{"formula": "Ba3AsN", "sg": "P63/mmc", "case": "holes", "xc": "r²SCAN + spin-orbit coupling", "remark": "The undoped crystal's own electrons and holes change the coefficient by 10 μV/K or more up to 10¹⁸ per cm³ at 900 K, and the second set's often at heavier doping and lower temperature too. Those values hang on the gap, and on giving electrons and holes the same relaxation time. r2SCAN usually makes a gap too narrow. HSE06 gives these bands a gap of 1.40 eV", "(S²σ/τ)_max at T = 300 K [×10¹⁰ W/(m K² s)]": 6.9, "(S²σ/τ)_max at T = 600 K [×10¹⁰ W/(m K² s)]": 21, "(S²σ/τ)_max at T = 900 K [×10¹⁰ W/(m K² s)]": 34}
{"formula": "ScSe2", "sg": "C2/m", "case": "at 600 K", "xc": "r²SCAN", "median heat-carrier MFP [nm]": 14, "median v_g of heat-carrying phonons [km/s]": 2.2, "median phonon scattering time for heat-carrying modes [ps]": 6.3}
{"formula": "CuZn2AlTe4", "sg": "I-42m", "xc": "r²SCAN and r²SCAN+rVV10", "remark": "signs depend on the cell's orientation", "electronic contribution to the electro-optic coefficient r41 [pm/V]": -2.73, "electronic contribution to the electro-optic coefficient r63 [pm/V]": -2.72}
{"formula": "CaAgScSe3", "sg": "P21/m", "xc": "r²SCAN", "average ħω_LO [meV]": 29}
{"formula": "ordered PtSe1.5S0.5", "sg": "P-3m1", "case": "at 600 K", "xc": "r²SCAN+rVV10", "cubic-to-harmonic force ratio in percent at classical thermal displacements": 20, "100 × τ_4ph⁻¹/τ_total⁻¹ for heat-carrying modes": 9, "percentage contribution of tunneling to thermal conductivity": 2}
{"formula": "Y2CuP2O", "sg": "C2/m", "xc": "r²SCAN", "average vibrational frequency of the yttrium atoms [cm^-1]": 163, "average vibrational frequency of the copper atoms [cm^-1]": 134, "average vibrational frequency of the phosphorus atoms [cm^-1]": 267, "average vibrational frequency of the oxygen atoms [cm^-1]": 402}
{"formula": "Na3CoO3", "sg": "P-1", "case": "at 300 K", "xc": "r²SCAN+U", "a-axis κ_ph within one 100 nm crystallite [W/(m·K)]": 2.2, "intragrain lattice thermal conductivity along b for a grain size of 100 nm [W/(m·K)]": 2.6, "lattice thermal conductivity along the c axis within a single 100 nm grain [W/(m·K)]": 2.5}
{"formula": "LiPrGe", "sg": "P-62m", "case": "free carriers (electrons)", "xc": "HSE", "Seebeck coefficient S at T = 600 K and doping concentration 1e+18 cm⁻³ [μV K⁻¹]": -40, "Seebeck coefficient S at T = 600 K and doping concentration 1e+19 cm⁻³ [μV K⁻¹]": -54, "Seebeck coefficient S at T = 600 K and doping concentration 1e+20 cm⁻³ [μV K⁻¹]": -76, "Seebeck coefficient S at T = 600 K and doping concentration 1e+21 cm⁻³ [μV K⁻¹]": -20}
{"formula": "rankinite (Ca3Si2O7)", "case": "free carriers (electrons)", "xc": "HSE06 + spin-orbit coupling", "Seebeck coefficient S at T = 300 K and doping concentration 1e+18 cm⁻³ [μV K⁻¹]": -409, "Seebeck coefficient S at T = 300 K and doping concentration 1e+19 cm⁻³ [μV K⁻¹]": -218, "Seebeck coefficient S at T = 300 K and doping concentration 1e+20 cm⁻³ [μV K⁻¹]": -70}
{"formula": "Li2SiF6", "sg": "P321", "xc": "r²SCAN", "cell volume per atom [Å3/atom]": 10}
{"formula": "α-CaCr2O4", "case": "at 300 K", "xc": "r²SCAN+U", "lattice thermal conductivity (k_L) [W/(m·K)]": 19, "lattice thermal conductivity without isotope scattering [W/(m·K)]": 20, "lattice thermal conductivity at a grain size of 100 nm [W/(m·K)]": 11, "phonon thermal diffusivity [mm²/s]": 7.4, "volumetric heat capacity at constant volume [MJ/(m³ K)]": 2.61, "mode-heat-capacity-weighted average anharmonic linewidth as a percentage of frequency": 0.73}
{"formula": "BaAgF5", "sg": "P-1", "xc": "r²SCAN", "phonon cutoff frequency [cm^-1]": 616, "highest LO phonon frequency at Γ [cm^-1]": 616}
{"formula": "NbTe4", "sg": "P4/mcc", "case": "holes", "xc": "r²SCAN + spin-orbit coupling", "remark": "The undoped crystal's own electrons and holes change the coefficient by 10 μV/K or more up to 10²¹ per cm³ at 300 K, up to 10²¹ at 600 K and up to 10²¹ at 900 K, and the second set's often at heavier doping and lower temperature too. Those values, of which some even have their sign reversed, hang on the overlap, and on giving electrons and holes the same relaxation time. r2SCAN can close a real gap. HSE06 gives these bands no gap", "Seebeck coefficient S at T = 600 K and doping concentration 1e+18 cm⁻³ [μV K⁻¹]": -16, "Seebeck coefficient S at T = 600 K and doping concentration 1e+19 cm⁻³ [μV K⁻¹]": -16, "Seebeck coefficient S at T = 600 K and doping concentration 1e+20 cm⁻³ [μV K⁻¹]": -17, "Seebeck coefficient S at T = 600 K and doping concentration 1e+21 cm⁻³ [μV K⁻¹]": -21}
{"formula": "Sr3Mg2Cu2P4", "sg": "P-3m1", "xc": "r²SCAN", "clamped-ion dielectric permittivity ε(∞)": 8.81, "ε_ionic": 6.35, "n": 2.97, "optical anisotropy Δn": 0.315, "below-bandgap Fresnel reflectance": 0.246, "α_e [Å³ per formula unit]": 41.3}
{"formula": "L21 ScAu2In", "xc": "r²SCAN", "superconducting gap Δ [meV]": 0.22, "relative width of the superconducting gap distribution [%]": 57, "London length λ_L [nm]": 41, "superconducting coherence length [nm]": 450, "γ (with electron-phonon mass enhancement) [mJ/(K² mol of formula units)]": 6.8, "spin-summed density of states at the Fermi energy [per eV per atom]": 0.43}
{"formula": "Sr4Hf3SnO12", "sg": "P-1", "case": "at 300 K", "xc": "r²SCAN", "lattice thermal conductivity (k_L) [W/(m·K)]": 4.2, "lattice thermal conductivity without isotope scattering [W/(m·K)]": 4.3, "lattice thermal conductivity at a grain size of 100 nm [W/(m·K)]": 3.2, "phonon thermal diffusivity [mm²/s]": 1.7, "volumetric heat capacity at constant volume [MJ/(m³ K)]": 2.50, "mode-heat-capacity-weighted average anharmonic linewidth as a percentage of frequency": 2.6}
{"formula": "MgGaAlTe2Se2", "sg": "P1", "case": "free carriers (electrons)", "xc": "r²SCAN + spin-orbit coupling", "(S²σ/τ)_max at T = 300 K [×10¹⁰ W/(m K² s)]": 6.4, "(S²σ/τ)_max at T = 600 K [×10¹⁰ W/(m K² s)]": 20, "(S²σ/τ)_max at T = 900 K [×10¹⁰ W/(m K² s)]": 34}
{"formula": "Hg2ZnTe3", "sg": "Cc", "case": "holes", "xc": "r²SCAN + spin-orbit coupling", "remark": "The undoped crystal's own electrons and holes change the coefficient by 10 μV/K or more up to 10¹⁹ per cm³ at 300 K, up to 10¹⁹ at 600 K and up to 10²⁰ at 900 K, and the second set's often at heavier doping and lower temperature too. Those values, of which some even have their sign reversed, hang on the gap, and on giving electrons and holes the same relaxation time. r2SCAN usually makes a gap too narrow. HSE06 gives these bands a gap of 0.38 eV", "Seebeck coefficient S at T = 300 K and doping concentration 1e+18 cm⁻³ [μV K⁻¹]": 14, "Seebeck coefficient S at T = 300 K and doping concentration 1e+19 cm⁻³ [μV K⁻¹]": 212, "Seebeck coefficient S at T = 300 K and doping concentration 1e+20 cm⁻³ [μV K⁻¹]": 89, "Seebeck coefficient S at T = 300 K and doping concentration 1e+21 cm⁻³ [μV K⁻¹]": 28}
{"formula": "YScN2", "sg": "R-3m", "case": "at 300 K", "xc": "r²SCAN", "lattice thermal conductivity (k_L) [W/(m·K)]": 15, "lattice thermal conductivity without isotope scattering [W/(m·K)]": 15, "lattice thermal conductivity at a grain size of 100 nm [W/(m·K)]": 9.9, "phonon thermal diffusivity [mm²/s]": 5.8, "volumetric heat capacity at constant volume [MJ/(m³ K)]": 2.55, "mode-heat-capacity-weighted average anharmonic linewidth as a percentage of frequency": 1.8}
{"formula": "Au2(SeO3)2(SeO4)", "sg": "Cmc21", "xc": "r²SCAN and r²SCAN+rVV10", "ε(0)": 7}
{"formula": "Ba2ZrTiN4", "sg": "P4mm", "xc": "r²SCAN", "clamped-ion dielectric permittivity ε(∞)": 7.16, "ε_ionic": 22.8, "n": 2.68, "optical anisotropy Δn": 0.115, "below-bandgap Fresnel reflectance": 0.208, "α_e [Å³ per formula unit]": 22.0}
{"formula": "Y2ZrO5", "sg": "Pnma", "xc": "r²SCAN", "phonon cutoff frequency [cm^-1]": 674, "highest LO phonon frequency at Γ [cm^-1]": 674, "average phonon frequency ⟨ω⟩ [cm^-1]": 342, "first-moment Debye temperature [K]": 656, "largest gap in the vibrational density of states (VDOS) [cm^-1]": 0, "zero-point energy [meV/atom]": 63.6}
{"formula": "NaMgAs", "sg": "P4/nmm", "case": "electrons", "xc": "r²SCAN + spin-orbit coupling", "Seebeck coefficient S at T = 300 K and doping concentration 1e+18 cm⁻³ [μV K⁻¹]": -268, "Seebeck coefficient S at T = 300 K and doping concentration 1e+19 cm⁻³ [μV K⁻¹]": -104, "Seebeck coefficient S at T = 300 K and doping concentration 1e+20 cm⁻³ [μV K⁻¹]": -36}
{"formula": "Y3Mg2TiS8", "sg": "R-3m", "case": "at 300 K", "xc": "r²SCAN", "lattice thermal conductivity κ_L in the a direction [W/(m·K)]": 7.1, "b-axis lattice thermal conductivity [W/(m·K)]": 7.1, "lattice thermal conductivity κ_l in the c direction [W/(m·K)]": 7.0}